Simulation summary

## Pb2CdS3 (Imm2)
r2SCAN+rVV10 results
electron mass within layers: 0.33 m_e
electron density of states mass: 0.24 m_e
effective density of conduction states at 300 K: 3e+18 per cm³
distance to the next conduction band: 3.70 eV
hole mass: 0.44 m_e
hole mass within layers: 0.35 m_e

## NbNiRhGa (I-4m2)
r2SCAN results
nearest neighbours (Nb–Ni): 2.67 Å
nearest neighbours (Nb–Rh): 2.67 Å
nearest neighbours (Ni–Ga): 2.67 Å

## BaMo6Te6 (P-6)
r2SCAN+rVV10 results
states at the Fermi level: 0.15 per eV per atom

## Y2NiGa3 (Pmm2)
r2SCAN results
states at the Fermi level per eV per atom of its element (Y 4d): 0.64
states at the Fermi level per eV per atom of its element (Ni 3d): 0.51
states at the Fermi level per eV per atom of its element (Ga 4s): 0.014
states at the Fermi level per eV per atom of its element (Ga 4p): 0.33

## AgAs3S5 (C2/m)
r2SCAN + SOC results
valence spin splitting: 0.00 meV
valence spin splitting coefficient α: 0.00 eV Å
conduction spin splitting: 0.00 meV
conduction spin splitting coefficient α: 0.00 eV Å

## C2H8Cl5Hg2N (P2_1/c)
r2SCAN+rVV10 results
bulk over shear modulus: 2.51
longitudinal sound speed: 2.36 km/s
transverse sound speed: 1.20 km/s
mean sound speed: 1.35 km/s
Debye temperature: 162 K
minimum lattice thermal conductivity: 0.43 W/(m K)

## CaFeSbO5 (C2/c)
r2SCAN+U results
log moment slope with log volume: 0.01
hydrostatic bulk modulus: 89.3 GPa

## Cs2Pb2ICl5 (Amm2)
r2SCAN shifted to the HSE06 gap + SOC results
calculated onset above band gap: 0.07 eV
onset of direct absorption at 10 per μm: 2.86 eV
direct absorption at 589 nm: 3.1 per μm
efficiency of an ideal solar cell 0.5 μm thick by direct absorption: 25.8 %